Calculated properties

compound  space group  system  lab value  theory  remark  result
Hf5Si3  P63/mcm  -  -  hybrid DFT (HSE06)  -  density of states within about 0.4 eV of the Fermi level 0.363 states/eV per atom
Ti2NbMo5  I4/mmm, No. 139  neutral vacant Mo site (next to 2 Mo, 2 Nb and 4 Ti), 32-atom simulation cell  -  DFT (PBEsol)  -  density of states within about 0.4 eV of the Fermi level 1.005 states/eV per atom
A15 Mo3Ge  Pm-3n  Na substituting for Mo, 1 in 24  -  DFT (PBEsol)  -  density of states within about 0.4 eV of the Fermi level 0.510 states/eV per atom
TaIrAl2  P4/mmm, No. 123  Pb substituting for Al, 1 out of 16  -  WC  -  density of states within about 0.4 eV of the Fermi level 0.312 states/eV per atom
UNi4In  F-43m, No. 216  Cd substituting for In, 1 out of 4  -  OFR2  doubtful  density of states within about 0.4 eV of the Fermi level 1.341 states/eV per atom; spin polarisation near the Fermi level 25.52 %; net spin moment of the cell 3.709 μB
MgZr4Se8  C2/m, No. 12  -  -  DFT (PBEsol)  -  density of states within about 0.4 eV of the Fermi level 0.372 states/eV per atom
Pd2CuIn4  R-3m  -  -  DFT (PBEsol)  -  density of states within about 0.4 eV of the Fermi level 0.428 states/eV per atom
La2MnIr3  R-3m, No. 166  Ru substituting for Ir, 1 out of 12  -  DFT (r2SCAN)  -  density of states within about 0.4 eV of the Fermi level 0.659 states/eV per atom; spin polarisation near the Fermi level -6.95 %; net spin moment of the cell 14.12 μB; largest spin moment on one atom 3.714 μB
Sc2Pt3CuSi4  P-4m2, No. 115  -  -  hybrid DFT (HSE06)  -  density of states within about 0.4 eV of the Fermi level 0.369 states/eV per atom
Pt5S5Se4Te  P3m1, No. 156  -  -  GFN1-xTB (tight binding)  -  density of states within about 0.4 eV of the Fermi level 0.268 states/eV per atom
Mg14CuAl  P-6m2, No. 187  neutral Al-on-Mg antisite (next to 12 Mg), 48-atom simulation cell  -  DFT (r2SCAN)  -  density of states within about 0.4 eV of the Fermi level 0.335 states/eV per atom
LaScRhSi2  I-4m2, No. 119  Sn substituting for Si, 1 out of 10  -  r2SCAN+SOC  -  density of states within about 0.4 eV of the Fermi level 0.406 states/eV per atom
Ti5ZnGa2  C2/m, No. 12  Hg substituting for Zn, 1 out of 4  -  DFT (r2SCAN)  -  density of states within about 0.4 eV of the Fermi level 0.916 states/eV per atom
ScGeSe  P4/nmm, No. 129  -  -  DFT (r2SCAN)  doubtful  density of states within about 0.4 eV of the Fermi level 0.330 states/eV per atom
MgInAl  P4/nmm, No. 129  neutral Al-on-In antisite, 54-atom simulation cell  -  DFT (r2SCAN)  doubtful  density of states within about 0.4 eV of the Fermi level 0.441 states/eV per atom
AgMnTiS4  Imma  neutral S-on-Ag antisite, 28-atom cell  -  DFT (r2SCAN)  -  density of states within about 0.4 eV of the Fermi level 0.263 states/eV per atom; spin polarisation near the Fermi level 25.56 %; net spin moment of the cell 0.834 μB; largest spin moment on one atom 3.478 μB
SrPt3  C2/m, No. 12  Au substituting for Pt (site 2 of 3), 1 out of 27  -  r2SCAN+D3(BJ)-ATM  -  density of states within about 0.4 eV of the Fermi level 0.537 states/eV per atom
Ta2Co  I4/mcm, No. 140  Sn substituting for Co, 1 out of 8  -  hybrid DFT (HSE06)  -  density of states within about 0.4 eV of the Fermi level 0.605 states/eV per atom
ZrNiCuAl  P-6m2, No. 187  Ti substituting for Zr (8-fold site), 1 out of 8  -  hybrid DFT (HSE06)  -  density of states within about 0.4 eV of the Fermi level 0.443 states/eV per atom
ZrTiPd6  P63/mmc, No. 194  -  -  optB88-vdW  -  density of states within about 0.4 eV of the Fermi level 0.377 states/eV per atom
LiO2  Pa-3, No. 205  -  -  DFT (r2SCAN)  -  density of states within about 0.4 eV of the Fermi level 1.211 states/eV per atom
Sr6Zn5Al  P2/m, No. 10  Pb substituting for Al, 1 out of 4  -  optB88-vdW  -  density of states within about 0.4 eV of the Fermi level 0.679 states/eV per atom
CaPtGe  P213, No. 198  -  -  DFT (PBEsol)  -  density of states within about 0.4 eV of the Fermi level 0.319 states/eV per atom
bcc Fe  Im-3m, No. 229  -  ordered moment 2.18 μB (for Fe, net of 3d and 4s parts, neutron diffraction)  DFT (PBEsol)  -  density of states within about 0.4 eV of the Fermi level 0.940 states/eV per atom; spin polarisation near the Fermi level 35.76 %; largest spin moment on one atom 2.111 μB
Sc2SbTe  P4/mmm  -  -  DFT (r2SCAN)  doubtful  density of states within about 0.4 eV of the Fermi level 0.499 states/eV per atom
YScCu  P31m  -  -  DFT (PBEsol)  -  density of states within about 0.4 eV of the Fermi level 0.868 states/eV per atom
YNi3AuB  P-31m, No. 162  Ga substituting for B, 1 out of 6  -  hybrid DFT (HSE06)  -  density of states within about 0.4 eV of the Fermi level 0.337 states/eV per atom
PtTa2Te3Se3  Cm, No. 8  -  -  hybrid DFT (HSE06)  -  density of states within about 0.4 eV of the Fermi level 0.160 states/eV per atom
Fe2O3  R-3c, No. 167  Al substituting for Fe, 1 out of 16  -  r2SCAN+rVV10  -  density of states within about 0.4 eV of the Fermi level 0.156 states/eV per atom; spin polarisation near the Fermi level -26.89 %; net spin moment of the cell 74.99 μB; largest spin moment on one atom 4.072 μB
La2Zn5Al3  P-4m2, No. 115  neutral C interstitial defect, 30-atom simulation cell  -  DFT (r2SCAN)  -  density of states within about 0.4 eV of the Fermi level 0.391 states/eV per atom
Ba3MgO  Pm-3m, No. 221  Zn substituting for Mg, 1 out of 8  -  hybrid DFT (HSE06)  -  density of states within about 0.4 eV of the Fermi level 0.759 states/eV per atom
V2Rh3Pt  Cmmm, No. 65  -  -  DFT (r2SCAN)  -  density of states within about 0.4 eV of the Fermi level 0.886 states/eV per atom